Calculated properties

densified amorphous SiO2, one He atom, at one cell's bottleneck, in a ring of 8 Si and 8 O atoms, centred 1.96 Å from the nearest atom of the undisturbed glass, closest contact He to O 2.23 Å by PBE0-D3(BJ) on r2SCAN+rVV10 geometries (remark: not checked against measurements; the glass is a bond-switching model) -> energy barrier for permeation from the gas phase to the highest saddle point on the most favourable path through the glass 0.31 eV, diffusion activation energy ED (maximum along the most favourable pathway through the glass, measured from the most stable site) 0.36 eV
organosilicate glass (SiCOH) with CH2 as a quarter of its bridges (modelled as Si32C16O48H32), one He atom, at one cell's bottleneck, in a ring of 7 Si, 1 C and 6 O atoms, centred 2.03 Å from the nearest atom of the undisturbed glass, closest contact He to O 2.25 Å by r2SCAN on r2SCAN+rVV10 geometries (remark: not checked against measurements; the glass is a bond-switching model) -> energy barrier for permeation from the gas phase to the highest saddle point on the most favourable path through the glass 0.38 eV, diffusion activation energy ED (maximum along the most favourable pathway through the glass, measured from the most stable site) 0.39 eV
a-Al₂SiO₅, one H2O molecule, at one cell's bottleneck, in a ring of 3 Al, 4 Si and 7 O atoms, centred 1.45 Å from the nearest atom of the undisturbed glass, closest contact H to O 1.71 Å by PBE0-D3(BJ) on r2SCAN+rVV10 geometries (remark: not checked against measurements; a learned potential made the glass; for the intact gas, which may also react with the glass) -> energy barrier for permeation from the gas phase to the highest saddle point on the most favourable path through the glass 1.09 eV, diffusion activation energy ED (maximum along the most favourable pathway through the glass, measured from the most stable site) 2.01 eV
amorphous Al2O3, one H2O molecule by r2SCAN on r2SCAN+rVV10 geometries (remark: not checked against measurements; a learned potential made the glass; for the intact gas, which may also react with the glass; may be too low, as a cell with no path isn't counted; in some cells the gas reacts beyond the saddle, or a lower path may be missing) -> barrier to permeation (highest point of the easiest path through the glass, relative to the free gas, median from one cell) 2.24 eV, barrier to diffusion (highest point of the easiest path through the glass, relative to the lowest site, median from one cell) 3.21 eV
a-Si₄O₅N₂, one Kr atom by PBE0-D3(BJ) on r2SCAN+rVV10 geometries (remark: not checked against measurements; a learned potential made the glass) -> median activation energy of permeability for 5 model cells (peak of the lowest-barrier path across the glass, gas-phase reference) 3.05 eV, 5-cell median of the bottleneck energy on the easiest diffusion path through the glass, relative to the most stable site 3.28 eV
a-SiC:H with 42 at.% H (modeled as Si₄₀C₄₄H₆₀), one HF molecule, at one cell's bottleneck, in a ring of 9 Si and 9 C atoms, centred 1.58 Å from the nearest atom of the undisturbed glass, closest contact H to H 1.51 Å by PBE0-D3(BJ) on r2SCAN+rVV10 geometries (remark: not checked against measurements; the glass is a bond-switching model) -> energy barrier for permeation from the gas phase to the highest saddle point on the most favourable path through the glass 0.73 eV, diffusion activation energy ED (maximum along the most favourable pathway through the glass, measured from the most stable site) 1.11 eV
a-TiO₂, one He atom, at one cell's bottleneck, in a ring of 5 Ti and 5 O atoms, centred 1.73 Å from the nearest atom of the undisturbed glass, closest contact He to O 2.04 Å by PBE0-D3(BJ) on r2SCAN+rVV10 geometries (remark: not checked against measurements; a learned potential made the glass) -> energy barrier for permeation from the gas phase to the highest saddle point on the most favourable path through the glass 1.27 eV, diffusion activation energy ED (maximum along the most favourable pathway through the glass, measured from the most stable site) 1.15 eV
phosphosilicate glass with one P to eight Si (modelled as Si32P4O74), one Ar atom, at one cell's bottleneck, in a ring of 9 Si and 9 O atoms, centred 1.56 Å from the nearest atom of the undisturbed glass, closest contact Ar to O 2.63 Å by r2SCAN on r2SCAN+rVV10 geometries (remark: not checked against measurements; the glass is a bond-switching model) -> energy barrier for permeation from the gas phase to the highest saddle point on the most favourable path through the glass 1.72 eV, diffusion activation energy ED (maximum along the most favourable pathway through the glass, measured from the most stable site) 1.80 eV
a-SiOCN containing 11 at.% H (Si₄₀O₄₀N₁₈C₁₀H₁₄ cell), one HF molecule, at one cell's bottleneck, centred 2.74 Å from the nearest atom of the undisturbed glass, closest contact H to O 2.33 Å by PBE0-D3(BJ) on r2SCAN+rVV10 geometries (remark: not checked against measurements; the glass is a bond-switching model; for the intact gas, which may also react with the glass) -> energy barrier for permeation from the gas phase to the highest saddle point on the most favourable path through the glass -0.23 eV, diffusion activation energy ED (maximum along the most favourable pathway through the glass, measured from the most stable site) 0.35 eV
porous organosilica glass (SiCOH) with Me/Si = 2/3 (simulation cell: Si₂₇C₁₈O₄₅H₅₄), one Xe atom, at one cell's bottleneck, centred 2.52 Å from the nearest atom of the undisturbed glass, closest contact Xe to H 3.04 Å by r2SCAN on r2SCAN+rVV10 geometries (remark: not checked against measurements; the glass is a bond-switching model; the top is approximate, as no saddle converged) -> energy barrier for permeation from the gas phase to the highest saddle point on the most favourable path through the glass 0.06 eV, diffusion activation energy ED (maximum along the most favourable pathway through the glass, measured from the most stable site) 0.10 eV
carbon-doped oxide (SiCOH) with one CH3 for every three Si (amorphous Si₃₀C₁₀O₅₅H₃₀ model), one NO molecule, at one cell's bottleneck, centred 1.66 Å from the nearest atom of the undisturbed glass, closest contact N to H 2.18 Å by rev-vdW-DF2 on r2SCAN+rVV10 geometries (remark: not checked against measurements; the glass is a bond-switching model; the search can miss sites where the gas takes an electron or reacts; the barrier is only a lower bound for its path; the top is approximate, as no saddle converged) -> energy barrier for permeation from the gas phase to the highest saddle point on the most favourable path through the glass 0.38 eV, diffusion activation energy ED (maximum along the most favourable pathway through the glass, measured from the most stable site) 0.64 eV
BPSG (Si₂₈B₆P₄O₇₅ model, Si:B:P = 14:3:2), one He atom, at one cell's bottleneck, in a ring of 4 Si, 1 B, 2 P and 7 O atoms, centred 2.03 Å from the nearest atom of the undisturbed glass, closest contact He to O 2.33 Å by rev-vdW-DF2 on r2SCAN+rVV10 geometries (remark: not checked against measurements; the glass is a bond-switching model) -> energy barrier for permeation from the gas phase to the highest saddle point on the most favourable path through the glass 0.38 eV, diffusion activation energy ED (maximum along the most favourable pathway through the glass, measured from the most stable site) 0.42 eV
hydrogenated amorphous silicon nitride (SiN:H) with 20% H (modelled as Si44N62H26), one He atom by PBE0-D3(BJ) on r2SCAN+rVV10 geometries (remark: not checked against measurements; the glass is a bond-switching model) -> median activation energy of permeability for 5 model cells (peak of the lowest-barrier path across the glass, gas-phase reference) 0.65 eV, 5-cell median of the bottleneck energy on the easiest diffusion path through the glass, relative to the most stable site 0.61 eV
hydrogenated amorphous silicon, with 10% H (modelled as H12Si108), one N2 molecule, at one cell's bottleneck, in a ring of 11 Si atoms, centred 1.91 Å from the nearest atom of the undisturbed glass, closest contact N to H 2.22 Å by r2SCAN on r2SCAN+rVV10 geometries (remark: not checked against measurements; a learned potential made the glass; bonds of the glass change; for the intact gas, which may also react with the glass; the gas is partly an ion, which semilocal DFT favours) -> energy barrier for permeation from the gas phase to the highest saddle point on the most favourable path through the glass 4.04 eV, diffusion activation energy ED (maximum along the most favourable pathway through the glass, measured from the most stable site) 4.05 eV
a-Nb₂O₅, one He atom, at one cell's bottleneck, in a ring of 6 Nb and 6 O atoms, centred 1.95 Å from the nearest atom of the undisturbed glass, closest contact He to O 2.25 Å by rev-vdW-DF2 on r2SCAN+rVV10 geometries (remark: not checked against measurements; a learned potential made the glass) -> energy barrier for permeation from the gas phase to the highest saddle point on the most favourable path through the glass 0.59 eV, diffusion activation energy ED (maximum along the most favourable pathway through the glass, measured from the most stable site) 0.64 eV
hydrogenated a-SiCN containing 39 atom % H (Si₃₆N₂₂C₂₈H₅₄ supercell), one Xe atom, at one cell's bottleneck, in a ring of 13 Si, 10 C and 3 N atoms, centred 1.63 Å from the nearest atom of the undisturbed glass, closest contact Xe to H 2.60 Å by PBE0-D3(BJ) on r2SCAN+rVV10 geometries (remark: not checked against measurements; the glass is a bond-switching model) -> energy barrier for permeation from the gas phase to the highest saddle point on the most favourable path through the glass 1.25 eV, diffusion activation energy ED (maximum along the most favourable pathway through the glass, measured from the most stable site) 1.55 eV